Simulation summary

Within HSE06 on r2SCAN geometries, an O atom (bonded to 3 In and 1 Zn; 3.26 Å from the defect) at interstitial H (charge -1; as a hydroxyl; nearest metals In at 2.7 Å, In at 2.8 Å, In at 2.8 Å, In at 2.8 Å and In at 2.9 Å) in amorphous In-Zn oxide (In:Zn = 5:1) (remark: such values missed their lab check; a learned potential made the glass; metals trap two of the electrons, and in HSE06 such forms are almost never as stable as charge +1; includes a lasting rearrangement of the glass) is found to have a NQCC C_Q for ¹⁷O of 3.22 MHz.
SH_Se in free-standing monolayer 1T-PtSe2 was studied in r2SCAN+rVV10 (remark: a lower bound, as the guest's own compounds aren't counted; not checked against measurements), where its formation energy when neutral (Pt-rich, with S from α-S and H from H2 gas) equals 0.17 eV and its formation energy when neutral (Se-rich, with S from α-S and H from H2 gas) equals 0.70 eV.
An O atom (neighbours Ga at 2.01 Å (which has 5 O), In at 2.09 Å (3 O), In at 2.23 Å (6 O), In at 2.49 Å (6 O); 3.33 Å from the defect) at an O vacancy holding one H (charge 0; as H on metal; the missing O was bonded to 2 In and 1 Ga; nearest metals Ga at 1.6 Å, In at 1.8 Å, In at 3.2 Å, Ga at 3.2 Å and Zn at 3.5 Å) in amorphous 2:1:2 indium-gallium-zinc oxide was studied in r2SCAN meta-GGA (remark: a learned potential made the glass; this form is never the stable one in HSE06), where its integrated s spin density within the atom's PAW sphere equals 0.004 electrons and its p-orbital spin population in the atom's PAW sphere equals 0.048 electrons.
the reaction Ru(dmbd)* → Ru* + dmbd* on Ru(10-11) (dmbd: 2,3-dimethylbutadiene) was studied in harmonic transition-state theory on RPBE//rev-vdW-DF2 (remark: an earlier saddle may be higher), where its 200 °C forward rate constant, log10(k/s⁻¹) equals 6.0, its 300 °C forward rate constant, log10(k/s⁻¹) equals 7.1, its 400 °C forward rate constant, log10(k/s⁻¹) equals 7.8 and its base-10 logarithm of the per-site reverse rate constant in s⁻¹ at 300 °C and unit coverages equals 6.2.
CoLaGe3 in I4mm, no. 107 (r2SCAN-optimized geometry) was studied in LAK + Boltzmann transport with a constant relaxation time (remark: the same calculation in r2SCAN missed its lab check on Hall coefficients for a constant mean free path), where its initial slope dρ_H/dB of the ordinary Hall resistivity for B ∥ a at 295 K (negative if electron-like) equals 1.67 ×10⁻¹⁰ m³/C, its low-field ordinary RH (295 K, H ∥ c) equals 1.65 ×10⁻¹⁰ m³/C and its ordinary ⟨RH⟩ (295 K, B → 0, orientation average) equals 1.67 ×10⁻¹⁰ m³/C.
monoclinic (P21/c) Hf0.5Zr0.5O2 with Si on 3.12% of the cation sites (stress-free, one quasi-random Zr16Hf15SiO64 cell) was studied in HSE06 hybrid DFT, where its orientationally averaged static dielectric constant, clamped cell equals 17.8, its smallest principal value of εr^S (static) equals 15.2, its middle eigenvalue of the static dielectric tensor at fixed strain equals 18.2 and its maximum principal value of the clamped static dielectric tensor (constant strain) equals 20.2.
Within HSE06 on r2SCAN+rVV10 geometries, polar orthorhombic (Pca21) ZrO2 with Sc on 3.12% of the cation sites and Nb on 3.12% of the cation sites (unstressed, disorder represented by a single Zr30ScNbO64 quasirandom cell) (remark: not checked against measurements) is found to have a computed E_gap (counting any defect levels) of 4.7 eV.
Within r2SCAN+rVV10, antipolar orthorhombic (Pbca) Hf0.5Zr0.5O2 with Ge on 6.25% of the cation sites (clamped to the polar phase's (111) plane at +2% biaxial strain, in its own lowest orientation, one quasi-random Hf15Zr15Ge2O64 cell) is found to have an effective coordination number of O of 3.3 and a d_mean(O), bond length of 2.130 Å.
a regular O atom near the interface of amorphous Al2O3 on amorphous In3GaZn2O8 (0.1 Å into the amorphous In3GaZn2O8 from interface 1, total charge +1, reaction: O-H → H on another O, sought towards the channel's middle) was studied in r2SCAN meta-GGA (remark: one path at one site in one model; not checked against measurements), where its forward barrier height equals 0.56 eV, its reverse reaction barrier equals 0.79 eV and its energy of the final state relative to the initial state equals -0.23 eV.
Within LAK on r2SCAN geometries, a Zn atom (bonded to 4 O at 1.91 to 2.03 Å) in low-density amorphous InGaZnO4 (5.53 g/cm³) (undefected host, quenched structure no. 2) (remark: such values missed their lab check; a learned potential made the glass) is found to have a QCC C_Q for Zn-67 of 19.4 MHz.
Within PBE0-D3(BJ)/SMD//B3LYP-D4, the breaking of the silicon–silicon bond in SiH2(OH)-Si(SiH3)(GeH3)2 (a molecular model of SiGe) by the OH⁻ ion in water (3 extra explicit H2O, [etchant] = 1 M, direct route, no adduct) (remark: this method missed its lab check; the change with temperature is unreliable) is found to have a lg(k/s⁻¹) per bond from Eyring theory at 80 °C and c(etchant) = 1 mol/L of 1.9.
Within one-shot HSE06 on r2SCAN+rVV10 orbitals and geometries, a freestanding polar orthorhombic (Pmn2_1) HfO2 (110) slab with 5 cation layers (hkl for a 3.4 × 5.1 × 3.8 Å cell, ε_biax = -1.5%, bare) (remark: not checked against measurements; the k-mesh can miss a band edge) is found to have an electron affinity from the bulk CBM, averaged over both surfaces of 2.45 eV.
Within PBEsol + transition-state theory with r2SCAN vibrations, a missing scandium atom on the L12 Al3Sc(100) surface terminated by a mixed aluminum–scandium layer (lowest-energy termination, no surface reconstruction) (remark: the same calculation in r2SCAN missed its lab check on pure metals' adatoms) is found to have a decimal logarithm of the defect diffusivity in cm²/s at 300 °C of -19.6, a log10 of the mass-transfer surface diffusivity δs·Ds in cm^3/s at 100 °C, stoichiometric composition of -45.1, a log10 of the mass-transfer surface diffusivity δs·Ds in cm^3/s at 300 °C, stoichiometric composition of -31.9 and a log10 of the mass-transfer surface diffusivity δs·Ds in cm^3/s at 400 °C, stoichiometric composition of -28.2.
Within HSE06 + transition-state theory with a kT/h prefactor, a Ge dangling bond bonded to two Si atoms and one Ge atom near the interface between SiO2 and fully relaxed Si0.25Ge0.75(001) (0.9 Å into the Si0.25Ge0.75 from interface 1, total charge 0, reaction: Ge-H → bare Ge + H in a nearby bond) (remark: one path at one site in one model; the products have a lower arrangement; this method missed its lab check) is found to have a log10 of the ZPE-corrected reverse rate constant in s⁻¹ at 125 °C of 8.8 and a log10 of the ZPE-corrected reverse rate constant in s⁻¹ at 400 °C of 10.7.
brookite-type TiO2 with 2 B on the Ti sublattice and 1 vacancy on the O sublattice per 16 formula units (fully optimized lattice, most stable atomic arrangement found) was studied in HSE06 on r2SCAN+rVV10 geometries (remark: the same calculation in r2SCAN+rVV10 missed its lab check; these methods wrongly put other TiO2 phases below rutile; the brookite cell's phonons weren't tested), where its energy relative to rutile equals -29.0 meV per formula unit.
A Ga atom (neighbours O at 1.80, 1.85, 1.85 and 1.88 Å; nearest metal Zn at 2.94 Å; 2.54 Å from the defect) at interstitial H (charge 0; as H on metal; nearest metals Zn at 1.7 Å, Zn at 1.7 Å, Ga at 2.5 Å, Zn at 2.9 Å and In at 3.4 Å) in amorphous 1:3:6 indium-gallium-zinc oxide was studied in HSE06 on r2SCAN geometries (remark: a learned potential made the glass; the structure isn't a minimum in HSE06; this form is never the stable one in HSE06), where its integrated s spin density within the atom's PAW sphere equals -0.002 electrons, its p-orbital spin population in the atom's PAW sphere equals -0.003 electrons and its spin-up minus spin-down d occupation in the atom's PAW sphere equals -0.001 electrons.